clean Si(001)-2×1, band of the symmetric stretch of H bonded to two Si (one mode per cell) at the reacting site after the step Si2H6(g) → Si2H5* + H* (at the two atoms of one dimer (bare Si and bare Ge)), 2.4 nm² cell
functional: r²SCAN+rVV10
remark: not checked against measurements; this method's intensities are noisy on Si and Ge, and weak ones by twofold or more; the product may have lower forms
infrared intensity (per cell, field normal to the surface): 14 km/mol

α-cristobalite SiO2(101) surface with 4.9 single silanol groups per nm², band of the antisymmetric Mo-Cl stretch of Cl bonded to Mo (the lower in wavenumber of 2 such; one mode per cell) at the reacting site before the step O-MoCl4* + NH3 → O-MoCl3(NH2)* + HCl (earlier: MoCl5 binds at O-H and loses Cl as HCl), 1.6 nm² cell
functional: PBEsol
remark: not checked against measurements; less sure, as it couples to atoms that were held
infrared intensity (per cell, field normal to the surface): 3.8 km/mol